First-principles data

compound, symmetry, system, theory, remark, result
RhCo, P4mm, -, PET-OMat-S (machine-learned potential), -, bulk modulus 139 GPa
Y2Sc2BiTe3, Cmmm, -, r²SCAN, -, transverse speed of sound in a polycrystal 2.215 km/s; elastic Debye temperature 241.9 K
CuMoO4-III(001), P-1, 17.4 Å film, GGA-PBEsol, not the ground state; doubtful: two programs disagree under PBEsol, largest spin moment on one atom 0.523 μB
Mg5Zn3O8, R-3m, "copper-on-magnesium substitution (Cu(Mg)) (site 2 of 3), 6.67% Cu", HSE06, doubtful: the cell's symmetry or starting geometry may have kept it from a lower structure, mean distance from the doped site to its 6 nearest neighbours 2.129 Å
Fe4Co3Pd, I4/mmm, -, GGA-PBEsol, -, density of states within about 0.4 eV of the Fermi level 0.870 states/eV per atom; spin polarisation near the Fermi level -58.60 %; largest spin moment on one atom 2.775 μB
SrPdRuGe2(100), I-4m2, 6.3 Å film, GGA-PBEsol, -, density of states within about 0.2 eV of the Fermi level 0.645 states/eV per atom
CaMgPt2Al, I-4m2, "(100) surface, 8.2 Å film", GGA-PBEsol, doubtful, density of states within about 0.2 eV of the Fermi level 0.358 states/eV per atom
Y3AlSe2, -, "thin film exposing the (001) face, about 13 Å thick (on the ordered crystal's own axes), with La for the outermost Y", optPBE-vdW, doubtful, work function 2.85 eV